Compound & Space group & Theory & Result \\
\hline
Au2 Ni1 Sr6 & R$\bar{3}$ & r2SCAN & local magnetic moment on Ni 0.15 Bohr magnetons \\
BaCmCl5 & C2/c & r2SCAN+rVV10 & site-projected magnetic moment of curium 6.72 Bohr magnetons \\
Ge1 Mn7 N2 & P4/mmm & r2SCAN & local magnetic moment on Ge -0.04 Bohr magnetons; local magnetic moment on N -0.03 Bohr magnetons \\
Bi1 Cr1 O4 & P2$_1$/c & r2SCAN+U+rVV10 & local magnetic moment on Cr 0.79 Bohr magnetons \\
Mn2 Na2 Se6 Si1 & C2/m & r2SCAN & local magnetic moment on Mn 3.95 Bohr magnetons; local magnetic moment on Si 0.04 Bohr magnetons \\
F6 Mn2 Ra1 & P$\bar{3}$1m & r2SCAN+U & local magnetic moment on Mn 4.27 Bohr magnetons; local magnetic moment on F 0.06 Bohr magnetons \\
Y2VCo16 & R3m & r2SCAN & local magnetic moment on V -1.33 Bohr magnetons \\
Au1 K1 Se3 U1 & Cmcm & r2SCAN+rVV10 & local magnetic moment on Au -0.04 Bohr magnetons; local magnetic moment on U 2.04 Bohr magnetons \\
O4 U1 Yb1 & R$\bar{3}$m & r2SCAN+U & local magnetic moment on Yb 0.78 Bohr magnetons; local magnetic moment on U -0.77 Bohr magnetons \\
Ge1 Nb6 Pt1 & Pm$\bar{3}$ & r2SCAN & local magnetic moment on Nb 0.13 Bohr magnetons; local magnetic moment on Pt 0.14 Bohr magnetons \\
C$_{18}$H$_{32}$CuN$_2$O$_{16}$ & P$\bar{1}$ & r2SCAN+rVV10 & local magnetic moment on Cu 0.72 Bohr magnetons \\
Br6 Li1 Mo1 & C2/m & r2SCAN+U+rVV10 & local magnetic moment on Mo 1.14 Bohr magnetons \\
Al1 Mo1 Zn2 & P4/mmm & r2SCAN & local magnetic moment on Mo 0.37 Bohr magnetons \\
O12 Re2 Y5 & C2/m & r2SCAN & local magnetic moment on Re 0.23 Bohr magnetons \\
Ba2LuCmO6 & Fm-3m & r2SCAN & local magnetic moment on Lu -0.06 Bohr magnetons; site-projected magnetic moment of curium 5.18 Bohr magnetons; local magnetic moment on O -0.12 Bohr magnetons \\
FeNi12Al3 & P4/mmm & r2SCAN & local magnetic moment on Fe 3.20 Bohr magnetons \\
Ca1 O12 Pu3 Rb4 & Im$\bar{3}$m & r2SCAN+U & local magnetic moment on Pu 1.97 Bohr magnetons \\
PbYbF5 & C2/c & r2SCAN & local magnetic moment on Yb 0.97 Bohr magnetons \\
Al1 Co2 Y1 & Pmma & r2SCAN & local magnetic moment on Y -0.05 Bohr magnetons \\
C$_6$H$_{10}$GdN$_3$O$_{11}$P$_2$ & C2/c & r2SCAN+rVV10 & local magnetic moment on Gd 6.87 Bohr magnetons \\
Am1 I3 O9 & P2$_1$/c & r2SCAN & local magnetic moment on Am 5.48 Bohr magnetons \\
B1 Ca1 Ni1 Rh2 & P4/mmm & r2SCAN & local magnetic moment on Ni 0.45 Bohr magnetons; local magnetic moment on Rh 0.18 Bohr magnetons \\
Cu1 Ni2 Pt5 Y2 & P4/mbm & r2SCAN & local magnetic moment on Ni 0.48 Bohr magnetons; local magnetic moment on Cu 0.04 Bohr magnetons \\
Cr1 Mn1 O6 Te1 & C2/c & r2SCAN+U & local magnetic moment on Mn 3.63 Bohr magnetons; local magnetic moment on Cr 2.33 Bohr magnetons \\